{"formula": "monoclinic Ba2La4S5O3", "sg": "Cm", "xc": "PBEsol+D3(BJ)", "remark": "doubtful: it includes the strain energy of another functional's geometry", "BaLa2O4–BaLa2S4 mixing energy (Fd-3m endmembers as reference) [meV per atom]": 7.107}
{"formula": "NbTi2AlB", "sg": "P4/mmm", "xc": "r²SCAN", "E_f [eV atom⁻¹]": -0.36}
{"formula": "orthorhombic Sc2HfS4", "sg": "Cmmm", "xc": "AM05", "remark": "doubtful: it includes the strain energy of another functional's geometry", "E_f [eV atom⁻¹]": -1.81}
{"formula": "cubic IrRhHgGa", "sg": "F-43m", "xc": "HSE", "B_0 [GPa]": 205}
{"formula": "monoclinic Y2CuAgSe4", "sg": "Cm", "xc": "r2SCAN+D3(BJ)-ATM", "average electronic part of the relative permittivity": 7.563, "zero-frequency electronic refractive index (directional average)": 2.750}
{"formula": "tetragonal CdAl2SiN4", "sg": "I-42m", "case": "pressure: 10 GPa", "xc": "PET-MAD-S 1.6 (machine-learned potential)", "frequency of the lowest Γ-point optical mode (negative values denote imaginary frequencies) [cm^-1]": 184.7}
{"formula": "tetragonal Ag2ScBO4", "sg": "I-4", "case": "shear strain of +1.2% between the [100] and [001] directions", "xc": "GGA-PBEsol", "static dielectric constant κ": 11.0}
{"formula": "rhombohedral InGeSb", "sg": "R-3m", "xc": "r²SCAN", "average DOS within approximately ±0.2 eV of the Fermi level [states/eV per atom]": 0.135}
{"formula": "rhombohedral Al5As3Sb2", "sg": "R3m", "xc": "AM05", "calculated lowest direct bandgap [eV]": 0.606}
{"formula": "monoclinic CdZn3S2Te2", "sg": "Pm", "xc": "PET-MAD-S 1.6 (machine-learned potential)", "volume per atom [Å³ per atom]": 25.3}
{"formula": "tetragonal InB2AlN4", "sg": "I-4", "xc": "GW (G0W0@PBE)", "calculated lowest direct bandgap [eV]": 4.196}
{"formula": "NaZnAs", "sg": "P63/mmc", "xc": "r²SCAN", "remark": "doubtful: two programs disagree under PBEsol", "isotropic average of the lattice thermal conductivity tensor at 300 K [W/mK]": 2.458, "κ_L perpendicular to c at 300 K [W/mK]": 3.300, "c-axis lattice thermal conductivity at 300 K [W/mK]": 0.776, "direction-averaged lattice contribution to the thermal conductivity at 300 K with every element isotopically pure [W/mK]": 2.482}